Q: What does transition-state theory on r²SCAN-D4//PBE0-D3(BJ) give for the gas-phase reaction TaCl4(O2CH) → TaHCl4 + CO2 (remark: not checked against measurements)?
A: The log10 of the high-pressure-limit unimolecular rate constant k∞ in s⁻¹ at 200 °C is -1.3, the log10 of the high-pressure-limit unimolecular rate constant k∞ in s⁻¹ at 300 °C is 1.3 and the log10 of the high-pressure-limit unimolecular rate constant k∞ in s⁻¹ at 400 °C is 3.1.

Task: estimate the transition-state theory on ωB97M(2)//PBE0-D3(BJ) result for the gas-phase reaction InMe2(NHiPr) → InMe2(NH2) + propene (remark: not checked against measurements).
Answer: log10 of the high-pressure-limit unimolecular rate constant k∞ in s⁻¹ at 200 °C -17.2, log10 of the high-pressure-limit unimolecular rate constant k∞ in s⁻¹ at 300 °C -11.8 and log10 of the high-pressure-limit unimolecular rate constant k∞ in s⁻¹ at 400 °C -8.0

Task: estimate the transition-state theory on PBE0-D3(BJ) result for the gas-phase reaction AsH2(vinyl) → AsH3 + C2H2 (remark: not checked against measurements).
Answer: log10 of the high-pressure-limit unimolecular rate constant k∞ in s⁻¹ at 200 °C -26.0, log10 of the high-pressure-limit unimolecular rate constant k∞ in s⁻¹ at 300 °C -19.1 and log10 of the high-pressure-limit unimolecular rate constant k∞ in s⁻¹ at 400 °C -14.3

Q: What does transition-state theory on PBE0-D3(BJ) give for the gas-phase reaction TeH(NiPr2) → Te + HNiPr2 (remark: not checked against measurements; the products need a change of spin)?
A: The log10 of the high-pressure-limit unimolecular rate constant k∞ in s⁻¹ at 200 °C is -1.3, the log10 of the high-pressure-limit unimolecular rate constant k∞ in s⁻¹ at 300 °C is 1.2 and the log10 of the high-pressure-limit unimolecular rate constant k∞ in s⁻¹ at 400 °C is 3.0.

Q: What does transition-state theory on CCSD(T)//PBE0-D3(BJ) give for the gas-phase reaction SiH3(NHMe) → SiH2 + MeNH2 (remark: not checked against measurements)?
A: The log10 of the high-pressure-limit unimolecular rate constant k∞ in s⁻¹ at 200 °C is -19.2, the log10 of the high-pressure-limit unimolecular rate constant k∞ in s⁻¹ at 300 °C is -13.6 and the log10 of the high-pressure-limit unimolecular rate constant k∞ in s⁻¹ at 400 °C is -9.6.

Q: What does transition-state theory on PBE0-D3(BJ) give for the gas-phase reaction InCl2(NEtMe) → InHCl2 + MeN=CHMe (remark: not checked against measurements)?
A: The log10 of the high-pressure-limit unimolecular rate constant k∞ in s⁻¹ at 200 °C is -3.2, the log10 of the high-pressure-limit unimolecular rate constant k∞ in s⁻¹ at 300 °C is -0.3 and the log10 of the high-pressure-limit unimolecular rate constant k∞ in s⁻¹ at 400 °C is 1.8.

Q: What does transition-state theory on r²SCAN-D4//PBE0-D3(BJ) give for the gas-phase reaction GaH2(SMe) → GaH + MeSH (remark: not checked against measurements)?
A: The log10 of the high-pressure-limit unimolecular rate constant k∞ in s⁻¹ at 200 °C is -9.4, the log10 of the high-pressure-limit unimolecular rate constant k∞ in s⁻¹ at 300 °C is -5.4 and the log10 of the high-pressure-limit unimolecular rate constant k∞ in s⁻¹ at 400 °C is -2.6.

Q: What does transition-state theory on PBE0-D3(BJ) give for the gas-phase reaction ZnH(NiPr2) → ZnH2 + iPrN=CMe2 (remark: not checked against measurements)?
A: The log10 of the high-pressure-limit unimolecular rate constant k∞ in s⁻¹ at 200 °C is -4.4, the log10 of the high-pressure-limit unimolecular rate constant k∞ in s⁻¹ at 300 °C is -1.3 and the log10 of the high-pressure-limit unimolecular rate constant k∞ in s⁻¹ at 400 °C is 0.9.

Task: estimate the transition-state theory on CCSD(T)//PBE0-D3(BJ) result for the gas-phase reaction TiCl3(NMe2) → TiHCl3 + MeN=CH2 (remark: not checked against measurements; the saddle lies below the separated products).
Answer: log10 of the high-pressure-limit unimolecular rate constant k∞ in s⁻¹ at 200 °C -11.1, log10 of the high-pressure-limit unimolecular rate constant k∞ in s⁻¹ at 300 °C -6.8 and log10 of the high-pressure-limit unimolecular rate constant k∞ in s⁻¹ at 400 °C -3.8

Task: estimate the transition-state theory on r²SCAN-D4//PBE0-D3(BJ) result for the gas-phase reaction TeH(OEt) → TeH(OH) + C2H4 (remark: not checked against measurements).
Answer: log10 of the high-pressure-limit unimolecular rate constant k∞ in s⁻¹ at 200 °C -10.3, log10 of the high-pressure-limit unimolecular rate constant k∞ in s⁻¹ at 300 °C -6.1 and log10 of the high-pressure-limit unimolecular rate constant k∞ in s⁻¹ at 400 °C -3.1

Task: estimate the transition-state theory on ωB97M-V//PBE0-D3(BJ) result for the gas-phase reaction BCl2(OEt) → BHCl2 + MeCHO (remark: not checked against measurements).
Answer: log10 of the high-pressure-limit unimolecular rate constant k∞ in s⁻¹ at 200 °C -13.1, log10 of the high-pressure-limit unimolecular rate constant k∞ in s⁻¹ at 300 °C -8.4 and log10 of the high-pressure-limit unimolecular rate constant k∞ in s⁻¹ at 400 °C -5.2

Task: estimate the transition-state theory on ωB97M(2)//PBE0-D3(BJ) result for the gas-phase reaction AlMe2(NEtMe) → AlHMe2 + MeN=CHMe (remark: not checked against measurements; the saddle lies below the separated products).
Answer: log10 of the high-pressure-limit unimolecular rate constant k∞ in s⁻¹ at 200 °C -4.1, log10 of the high-pressure-limit unimolecular rate constant k∞ in s⁻¹ at 300 °C -1.1 and log10 of the high-pressure-limit unimolecular rate constant k∞ in s⁻¹ at 400 °C 1.1

Q: What does transition-state theory on ωB97M-V//PBE0-D3(BJ) give for the gas-phase reaction Zr(NHtBu)(NMe2)3 → Zr(NH2)(NMe2)3 + Me2C=CH2 (remark: not checked against measurements)?
A: The log10 of the high-pressure-limit unimolecular rate constant k∞ in s⁻¹ at 200 °C is -18.2, the log10 of the high-pressure-limit unimolecular rate constant k∞ in s⁻¹ at 300 °C is -12.7 and the log10 of the high-pressure-limit unimolecular rate constant k∞ in s⁻¹ at 400 °C is -8.8.

Q: What does transition-state theory on r²SCAN-D4//PBE0-D3(BJ) give for the gas-phase reaction Te(NiPr2)2 → TeH(NiPr2) + iPrN=CMe2 (remark: not checked against measurements; the program warned about an electronic state)?
A: The log10 of the high-pressure-limit unimolecular rate constant k∞ in s⁻¹ at 200 °C is -3.0, the log10 of the high-pressure-limit unimolecular rate constant k∞ in s⁻¹ at 300 °C is -0.1 and the log10 of the high-pressure-limit unimolecular rate constant k∞ in s⁻¹ at 400 °C is 1.9.

Q: What does transition-state theory on r²SCAN-D4//PBE0-D3(BJ) give for the gas-phase reaction In(NEtMe)3 → InH(NEtMe)2 + MeN=CHMe (remark: not checked against measurements)?
A: The log10 of the high-pressure-limit unimolecular rate constant k∞ in s⁻¹ at 200 °C is -0.7, the log10 of the high-pressure-limit unimolecular rate constant k∞ in s⁻¹ at 300 °C is 1.7 and the log10 of the high-pressure-limit unimolecular rate constant k∞ in s⁻¹ at 400 °C is 3.4.

Q: What does transition-state theory on ωB97M-V//PBE0-D3(BJ) give for the gas-phase reaction TeH(OH) → Te + H2O (remark: not checked against measurements; the products need a change of spin)?
A: The log10 of the high-pressure-limit unimolecular rate constant k∞ in s⁻¹ at 200 °C is -6.3, the log10 of the high-pressure-limit unimolecular rate constant k∞ in s⁻¹ at 300 °C is -2.9 and the log10 of the high-pressure-limit unimolecular rate constant k∞ in s⁻¹ at 400 °C is -0.5.

Task: estimate the transition-state theory on ωB97M-V//PBE0-D3(BJ) result for the gas-phase reaction GaH2(OtBu) → GaH + tBuOH (remark: not checked against measurements).
Answer: log10 of the high-pressure-limit unimolecular rate constant k∞ in s⁻¹ at 200 °C -12.1, log10 of the high-pressure-limit unimolecular rate constant k∞ in s⁻¹ at 300 °C -7.6 and log10 of the high-pressure-limit unimolecular rate constant k∞ in s⁻¹ at 400 °C -4.4

Q: What does transition-state theory on PBE0-D3(BJ) give for the gas-phase reaction AsH2(OiPr) → AsH + iPrOH (remark: not checked against measurements; the products need a change of spin)?
A: The log10 of the high-pressure-limit unimolecular rate constant k∞ in s⁻¹ at 200 °C is -9.2, the log10 of the high-pressure-limit unimolecular rate constant k∞ in s⁻¹ at 300 °C is -5.3 and the log10 of the high-pressure-limit unimolecular rate constant k∞ in s⁻¹ at 400 °C is -2.5.

Task: estimate the transition-state theory on ωB97M(2)//PBE0-D3(BJ) result for the gas-phase reaction CuEt → CuH + C2H4 (remark: not checked against measurements).
Answer: log10 of the high-pressure-limit unimolecular rate constant k∞ in s⁻¹ at 200 °C -6.1, log10 of the high-pressure-limit unimolecular rate constant k∞ in s⁻¹ at 300 °C -2.8 and log10 of the high-pressure-limit unimolecular rate constant k∞ in s⁻¹ at 400 °C -0.5

Q: What does transition-state theory on PBE0-D3(BJ) give for the gas-phase reaction SnH3(CF3) → SnH2 + CHF3 (remark: not checked against measurements)?
A: The log10 of the high-pressure-limit unimolecular rate constant k∞ in s⁻¹ at 200 °C is -10.6, the log10 of the high-pressure-limit unimolecular rate constant k∞ in s⁻¹ at 300 °C is -6.3 and the log10 of the high-pressure-limit unimolecular rate constant k∞ in s⁻¹ at 400 °C is -3.3.

Task: estimate the transition-state theory on r²SCAN-D4//PBE0-D3(BJ) result for the gas-phase reaction Te(OiPr)2 → Te(OH)(OiPr) + propene (remark: not checked against measurements).
Answer: log10 of the high-pressure-limit unimolecular rate constant k∞ in s⁻¹ at 200 °C -8.7, log10 of the high-pressure-limit unimolecular rate constant k∞ in s⁻¹ at 300 °C -4.7 and log10 of the high-pressure-limit unimolecular rate constant k∞ in s⁻¹ at 400 °C -1.9

Task: estimate the transition-state theory on CCSD(T)//PBE0-D3(BJ) result for the gas-phase reaction SiH3(NiPr2) → SiH4 + iPrN=CMe2 (remark: not checked against measurements).
Answer: log10 of the high-pressure-limit unimolecular rate constant k∞ in s⁻¹ at 200 °C -20.2, log10 of the high-pressure-limit unimolecular rate constant k∞ in s⁻¹ at 300 °C -14.4 and log10 of the high-pressure-limit unimolecular rate constant k∞ in s⁻¹ at 400 °C -10.3

Task: estimate the transition-state theory on PBE0-D3(BJ) result for the gas-phase reaction Mo(NEt2)5 → MoH(NEt2)4 + EtN=CHMe (remark: not checked against measurements).
Answer: log10 of the high-pressure-limit unimolecular rate constant k∞ in s⁻¹ at 200 °C -5.4, log10 of the high-pressure-limit unimolecular rate constant k∞ in s⁻¹ at 300 °C -2.1 and log10 of the high-pressure-limit unimolecular rate constant k∞ in s⁻¹ at 400 °C 0.2

Q: What does transition-state theory on CCSD(T)//PBE0-D3(BJ) give for the gas-phase reaction SnH3(vinyl) → SnH2 + C2H4 (remark: not checked against measurements)?
A: The log10 of the high-pressure-limit unimolecular rate constant k∞ in s⁻¹ at 200 °C is -11.3, the log10 of the high-pressure-limit unimolecular rate constant k∞ in s⁻¹ at 300 °C is -7.0 and the log10 of the high-pressure-limit unimolecular rate constant k∞ in s⁻¹ at 400 °C is -4.0.